Calculations on the (110) facet of L10 CoNi (film 3.4 angstroms in thickness) with DFT (PBEsol) yield a WF of 4.9 eV.